- one added water molecule (whole or as two hydroxyls) in amorphous In-Zn oxide (In:Zn = 5:1), at a site beside a void where it rests at charge 0 as two hydroxyls, with O bonded to In at 2.23 Å, In at 2.32 Å, In at 2.50 Å, and O bonded to In at 2.14 Å, In at 2.31 Å, In at 2.41 Å, Fermi level at the conduction band minimum, against water vapour: r²SCAN (remark: a learned potential made the glass; not checked against measurements, and a related check on crystals missed; without dispersion; one site in one model) formation energy (charge 0) -1.04 eV
- P21/c ZrO2 with 6.25% of the cations replaced by Ti, εxx = εyy = -2% referred to the polar phase's (111) plane, this phase's own lowest-energy orientation, one SQS realization, Zr30Ti2O64: r²SCAN+rVV10 (remark: the monoclinic phase is strongly distorted) effective coordination number of Ti 5.2, mean bond length of Ti 1.951 Å, effective coordination number of Zr 6.3, mean bond length of Zr 2.122 Å, effective coordination number of O 3.2, mean bond length of O 2.111 Å
- reaction Al(N(CH3)2)(EtCp)* → Al(EtCp)* + N(CH3)2* on Al/Co-terminated CoAl(110): rev-vdW-DF2 Al-N distance in the transition state (breaking bond) 2.49 Å, magnitude of the transition state's imaginary frequency (rigid slab) 178 cm-1, net Bader charge on the adsorbate in the transition state 0.11 e, zero-point correction to the forward barrier 0.03 eV
- gaseous AlH2(SMe)⁺, doublet, cation of: dihydrido(methanethiolato)aluminium: ωB97X-D3(BJ) zero-point energy 1.402 eV, lowest harmonic wavenumber 31 cm-1, highest harmonic wavenumber 3193 cm-1
- pristine Ru(0001), reaction Ru(tmm)(CO)3 → Ru(tmm)(CO)2* + CO* (Ru(tmm)(CO)3 = tricarbonyl(trimethylenemethane)ruthenium) at a full inhibitor layer of 1,2,4-triazole (bound by triazole → C2H3N3*; 3.8 per nm²), in-plane cell area 1.57 nm², pressure of the gas 10 Pa: transition-state theory on r²SCAN+rVV10 (remark: not checked against measurements; an unconfirmed saddle; the inhibitors move aside, over an unknown barrier; the product can fall back, so it assumes a further step that takes 1 s; with estimated vibrations) log10 of the net rate per site in s⁻¹, ignoring competing reactions (150 °C) -2.0, log10 of the net rate per site in s⁻¹, ignoring competing reactions (250 °C) -2.5, log10 of the net rate per site in s⁻¹, ignoring competing reactions (350 °C) -4.2
- YAG (yttrium aluminum garnet), substitutional tin impurity at the aluminum site (SnAl), substitutional site 16a, coordination number 6 with O ligands, mean bond length at the site 1.92 Å: HSE (remark: the host's gap may be too narrow; this method missed its lab check) transition level above valence band (+1/-1) 5.44 eV, transition level below conduction band (+1/-1) 0.86 eV
- amorphous In-Ga-Zn-O (In:Ga:Zn = 1:2:1), O atom (bonded to 1 In, 1 Ga and 2 Zn; 2.23 Å from the defect) at an O vacancy holding two H (charge 0; as two H on metals; the missing O was bonded to 1 Ga and 3 Zn; nearest metals Zn at 1.7 Å, Zn at 1.9 Å, Zn at 1.9 Å, Ga at 2.4 Å and In at 3.5 Å): LAK on r²SCAN geometries (remark: such values missed their lab check; a learned potential made the glass; includes a lasting rearrangement of the glass) quadrupole coupling C_Q of ¹⁷O 3.74 MHz
- monoclinic (P21/c) ZrO2 where Nb occupies 6.25% of the cation sites and N occupies 3.12% of the anion sites, unstressed, disorder represented by a single Zr30Nb2O62N2 quasirandom cell: GGA-PBEsol mean static permittivity (at fixed strain) 21.6, lowest principal static permittivity (at fixed strain) 17.2, middle principal static permittivity (at fixed strain) 23.1, highest principal static permittivity (at fixed strain) 24.5
- the reaction HCOOH* → HCOO* + H* on Mo(110): r²SCAN+rVV10//rev-vdW-DF2 (remark: not checked against measurements) reaction energy (each species adsorbed separately) -1.24 eV
- wurtzite GaN doped with 8.33% Fe on the cation sites, unstressed, disorder represented by a single Ga44Fe4N48 quasirandom cell: GGA-PBEsol (remark: not checked against measurements) lattice constant a 3.185 Å, lattice constant c 5.186 Å
- F_O defect in amorphous InGaZnO4 with a low mass density of 5.53 g cm⁻³: r²SCAN (remark: a learned potential made the glass; not checked against measurements) standard deviation over sites of the reaction energy of filling the O vacancy (from ½F2, charge 0 when empty and +1 when filled, Fermi level at the conduction band minimum) 0.27 eV, standard deviation over sites of the reaction energy of filling the O vacancy (from ½F2, charge +2 when empty and +1 when filled, Fermi level at the conduction band minimum) 0.46 eV
- pristine Pt(111) surface, reaction Cl* + SiMe3* → SiMe3Cl (ligand's removal by a reducing agent's fragment; following SiMe3Cl → SiMe3* + Cl*; the grafted Si is bonded to one Pt of the surface), 1.07 nm² simulation cell: r²SCAN+rVV10 (remark: its electronic state is in doubt) zero-point correction to the activation barrier -0.01 eV, zero-point correction to the reaction energy (to the separated products) 0.02 eV
- pristine Cu(100), butanethiol adsorbed, 1.01 nm² periodic slab model: r²SCAN+rVV10 molecular adsorption energy (negative if bound) -1.25 eV
- TiN(001)/a-SiO2/TiN(001) (+1.7 O/nm²), O atom (bonded to 1 Si at 1.63 Å and 1 Ti at 1.89 Å with an angle of 103°; 3.0 Å from the defect's centre; 2.1 Å into the amorphous SiO2 from the electrode's outer plane) at C on O's site (2.7 Å into the amorphous SiO2 from the electrode's outer plane) in a stack: r²SCAN ΔSCF (remark: atoms' shifts narrowly missed their lab check; one small model of the interface; atoms move off their sites) core-level O 1s binding-energy shift (relative to the same atom without the defect) -2.29 eV
- a-Ga-Zn-O (cation ratio Ga:Zn = 1:1), Ga atom (bonded to 5 O at 1.86 to 2.11 Å), non-defective cell, melt-quench realization 2: r²SCAN (remark: such values missed their lab check; a learned potential made the glass) quadrupole coupling C_Q of ⁷¹Ga -15.0 MHz, field-gradient asymmetry η 0.32
- NH2 on the unhydroxylated, clean rutile TiO2(110) slab, adsorbed without dissociation, 0.87/nm²: r²SCAN+rVV10 net Bader charge on the adsorbate 0.06 e, vacuum level shift on adsorption -0.73 eV, magnitude of the adsorbate's Hirshfeld spin moment 0.91 μB
- anatase TiO2 with 1 Sn for Ti in 16 formula units, stress-free, space group P-4m2, the ideal anatase cell's axes a ≤ b: GGA-PBEsol (remark: not checked against measurements) lattice constant a 3.779 Å, lattice constant b 3.779 Å, lattice constant c 9.650 Å, volume per formula unit 34.46 Å³
- gas-phase reaction GeMe3(CH2tBu) → GeMe3 + CH2tBu: a collision-limit estimate on ωB97M-V//PBE0-D3(BJ) (remark: not checked against measurements) log10 of an upper bound on the high-pressure rate constant in s⁻¹ (200 °C) -15.4, log10 of an upper bound on the high-pressure rate constant in s⁻¹ (300 °C) -9.2, log10 of an upper bound on the high-pressure rate constant in s⁻¹ (400 °C) -4.8
- a-In-Ga-O (cation ratio In:Ga = 3:1), In atom (neighbours O at 2.06, 2.13, 2.16, 2.20, 2.30 and 2.32 Å; nearest metal Ga at 3.04 Å; 4.37 Å from the defect) at an O vacancy (charge +1; the missing O was bonded to 1 In and 2 Ga; nearest metals Ga at 1.7 Å, In at 2.1 Å, Ga at 2.4 Å, Ga at 2.7 Å and Ga at 3.5 Å): HSE06 on r²SCAN geometries (remark: not checked against measurements; a learned potential made the glass; this method's Ga and In couplings were 30 to 70% too small in two measured radicals; the isotropic part lacks core polarization; this form is never the stable one in HSE06) isotropic ¹¹⁵In hyperfine coupling 72.4 MHz, principal ¹¹⁵In hyperfine value (smallest in size) 71.4 MHz, principal ¹¹⁵In hyperfine value (middle in size) 71.8 MHz, principal ¹¹⁵In hyperfine value (largest in size) 73.9 MHz
- SiMeCl3 adsorbed on amorphous Al2O3 with 7.2 OH per nm², coverage 0.90 per nm², reacted: split into SiCH3Cl2 (on O) and Cl (unbound), 1 Si-Cl bond opened: r²SCAN+rVV10 (remark: not checked against measurements; one small patch, and a learned potential made the glass; the surface is metastable, as it has a lower form; other products may be lower) reactive adsorption energy from the gas (negative if exothermic) -1.89 eV
- the reaction cyclo[CH(O)CHCHCHCH]* → cyclo[CCH(O)CHCHCH]* + H* on Rh(211): harmonic transition-state theory on RPBE//rev-vdW-DF2 log10 of the forward rate constant in s⁻¹ (200 °C) 1.1, log10 of the forward rate constant in s⁻¹ (300 °C) 3.2, log10 of the forward rate constant in s⁻¹ (400 °C) 4.6, log10 of the backward rate constant in s⁻¹ (300 °C, per site at unit coverages) 7.6
- 4H-silicon carbide [P63mc], interstitial sodium (Na_i), ground-state configuration along the migration path: GGA-PBEsol (remark: not checked against measurements) lowest principal value of the elastic dipole (positive if it expands the crystal) (charge +1, Fermi level at the valence band top) 9.5 eV, middle principal value of the elastic dipole (positive if it expands the crystal) (charge +1, Fermi level at the valence band top) 18.7 eV, highest principal value of the elastic dipole (positive if it expands the crystal) (charge +1, Fermi level at the valence band top) 18.7 eV
- an isolated pair of neutral Ar and In atoms, lowest electronic state found, head-on collision, by centre-of-mass energy: scalar-relativistic MP2 (remark: not checked against measurements) distance of closest approach (at 1 eV) 2.398 Å, distance of closest approach (at 3 eV) 2.074 Å, distance of closest approach (at 10 eV) 1.724 Å, distance of closest approach (at 30 eV) 1.419 Å, distance of closest approach (at 100 eV) 1.090 Å, distance of closest approach (at 300 eV) 0.825 Å
- SiO2(101) surface (α-cristobalite) bearing 4.9 OH/nm² as single silanols, reaction O-SiMe3* + SiCl4 → O-SiCl3* + SiMe3Cl (inhibitor's displacement; following O-H* + SiMe3(NMe2) → O-SiMe3* + HNMe2; the grafted Si is bonded to one O of the surface), 1.63 nm² simulation cell: rev-vdW-DF2//r²SCAN+rVV10 (remark: not checked against measurements) adsorption energy before reaction (negative if bound) -0.38 eV, reaction energy (from the separated reactants to the separated products) -0.13 eV, reaction energy (from the separated reactants to the adsorbed products, before desorption) -0.52 eV, desorption energy of the gaseous product 0.39 eV
- gaseous Hf(NH3), name: amminehafnium: ωB97M-V//ωB97X-D3(BJ) ground-state spin multiplicity 3
- C54 titanium disilicide [Fddd], vacancy-mediated germanium diffusion on the silicon sublattice, path: the lowest for long-range travel along one line: GGA-PBEsol (remark: a rival form or path lies close; not checked against measurements) migration volume (positive if pressure raises the barrier) 1.3 Å³, slope of the migration barrier with tensile biaxial strain in the (001) plane -8 meV/%, slope of the migration barrier with tensile strain under uniaxial stress along [100] -27 meV/%
- amorphous TiSi2O6, reaction Ti-O + H2O → Ti-OH + H-O of one molecule with one Ti-O bond, at one 1.8 Å bond picked as typical, with the attacked Ti bonded to 5 O, and the leaving O to 1 Si and 1 Ti at an angle of 123° to the bond: PBE0-D3(BJ) on r²SCAN+rVV10 geometries (remark: barely checked against measurements; a learned potential made the glass; probably about 0.2 eV too low, to judge by coupled cluster on molecules; the search is unsure in glasses with a metal; the attacked bond doesn't fully break; a higher saddle may lie on the way) transition-state energy (relative to the free gas and the empty glass) 0.59 eV
- gaseous Ir(NMe2), name: (dimethylamido)iridium: ωB97M-V//ωB97X-D3(BJ) (remark: a ground state's spin is unsure) change in the cation's energy on relaxing from the neutral's geometry -0.11 eV
- threefold-coordinated N with a dangling bond (bonded to two Si and one Ga) near Si3N4/Al0.25Ga0.75N interfaces on polar Al0.25Ga0.75N faces, 1.5 Å into the amorphous Si3N4 from interface 1, the metal face, (0001), of Al0.25Ga0.75N against Si3N4, total charge 0, reaction: N• + H2 → N-H + H: r²SCAN (remark: one path at one site in one model; the released atom ends up bonded, not free; more than one step, with one saddle converged; not checked against measurements) reverse barrier 2.32 eV
- monoclinic zirconium dioxide, substitutional fluorine impurity at the oxygen site (FO), lowest-energy configuration for each charge state: DD-r²SCAN (remark: the supercell may bias an open shell's anisotropy; not checked against measurements) slope of the formation energy with tensile biaxial strain in the (001) plane (charge 0) -21 meV/%, slope of the formation energy with tensile strain under uniaxial stress along [100] (charge 0) -31 meV/%
- Fd-3m Si_(1−x)Ge_x with x = 1.56% (7.7×10²⁰ substitutional Ge atoms per cm³), periodically repeated neutral dopants, lattice constants fixed at the undoped r2SCAN values, no SOC: TASK on r²SCAN geometries (remark: not checked against measurements) number of free carriers per dopant in the host's bands 0.00
- ligand substitution [Zn(H2O)6]²⁺ + C4H4O5²⁻ ⇄ [Zn(C4H4O5)(H2O)5]⁰ + H2O in aqueous medium, ligand, in any protonation state: L-malate: ωB97M-V/C-PCM//B3LYP-D4 with no outer waters (remark: the same calculation in ωB97M-V/SMD missed its lab check) log10 of the binding constant at 25 °C 17.9